Computed values

Q: What does DFT-r2SCAN give for Ti4PtBi2 intermetallic (space group I4/mcm)?
A: The mean spins with what they induce (Ti) is 1 μB.

Task: estimate the DFT-r2SCAN result for BaMnIrP2 (space group I-4m2).
Answer: mean spins with what they induce (Mn) 2.75 μB

Q: What does r2SCAN+U give for EuZr(BO3)2 (space group R-3)?
A: The mean spins with what they induce (Eu) is 7 μB.

Q: What does DFT-r2SCAN give for MnScInSe3 (manganese scandium indium selenide) (space group P21/m)?
A: The mean spins with what they induce (Mn) is 4.79 μB.

Q: What does r2SCAN+U give for K2InCrF6 (potassium indium chromium fluoride) (space group Pmmn)?
A: The mean spins with what they induce (Cr) is 3 μB.

Q: What does DFT-r2SCAN give for 4H-barium manganite?
A: The mean spins with what they induce (Mn) is 2.86 μB.

Q: What does r2SCAN+U+rVV10 give for Tl2MoCl6 (thallium molybdenum chloride) (space group I4/mmm)?
A: The mean spins with what they induce (Mo) is 2 μB.

Task: estimate the r2SCAN+U result for Ba3CrO5 (barium chromium oxide) (space group I4/mcm).
Answer: mean spins with what they induce (Cr) 2 μB